Computed values

loss of one H from AlH2(N(CH3)2)* to form AlH(N(CH3)2)* and H* on molybdenum (110) by r²SCAN+rVV10//rev-vdW-DF2 (remark: the same calculation in rev-vdW-DF2 missed its lab check) => forward activation barrier from the adsorbed reactant 0.01 eV, saddle-point energy with respect to the gaseous reactant -3.56 eV